Calculated properties

formula	space group	case	theory	remark	result
HfTh2O3I6	Cm	-	BEEF-vdW	-	ΔH_f -2.20 eV atom⁻¹
Mg3BeAs2O	P4/mmm	-	WC	-	density of states within about 0.2 eV of the Fermi energy 0.095 states/eV per atom
KF2	R-3m	-	r2SCAN+D3(BJ)-ATM	without LO-TO splitting	highest-frequency Γ mode without LO–TO splitting 550 cm^-1
CaHfIrAl	F-43m	-	r2SCAN	-	effective mass of electrons 0.84 m_e
Ag2GeSe2Te	Cmc21	-	HSE06	-	computed lowest direct bandgap 0.924 eV
Mg2ZrPt4Ge	P4/mmm	-	HSE06	-	density of states within about 0.2 eV of the Fermi energy 0.481 states/eV per atom
MgGa2Te3Se	P1	-	PBEsol	-	wavenumber of the lowest-lying optical phonon at the Brillouin zone centre (negative if imaginary) 55.76 cm^-1; average ε_∞ 8.752; long-wavelength refractive index n_∞ averaged over polarisation directions 2.958
Fe3RuCu2Al6	I4mm	-	rVV10+SOC	-	net magnetization 0.10 μ_B/atom
Co3Si	Pm-3m	+1.5% biaxial strain in the (111) plane	r2SCAN	doubtful: the run may have ended in a false, metastable or unconverged electronic or spin state	density of states within about 0.2 eV of the Fermi energy 0.930 states/eV per atom; ⟨v_F⟩ 3.086 10⁵ m/s; spin polarization around the Fermi energy -46.81 %; maximum atom-resolved spin moment 1.505 μB; ΔE vs. the undeformed cell 15.59 meV per atom; mean in-plane stress σ_∥ (positive = tensile) 4.019 GPa
AuSnBi	F-43m	-	LDA	-	⟨v_F⟩ 7.725 10⁵ m/s
MoN2	P-6m2	at 4 GPa	DD-RSH-CAM	-	computed lowest direct bandgap 1.638 eV
InGa5ScN7	R3m	-	PET-MAD-S 1.6 (machine-learned potential)	-	ΔH_f -0.71 eV atom⁻¹
V3GaN	Cmcm	-	LDA	-	computed band-gap energy 0.00 eV
Cs3TaS2Se2	Fmm2	+2% biaxial strain in the (001) plane	r2SCAN	-	ΔE vs. the undeformed cell 3.411 meV per atom; mean in-plane stress σ_∥ (positive = tensile) 0.664 GPa
Zr3S5Se	Cm	on the lattice of Sn3S5Se	HSE06+D3(BJ)	-	computed band-gap energy 1.32 eV
Mg2ZnCdTi2O8	Imm2	-	PBE0	-	Debye temperature from elastic wave velocities 549.2 K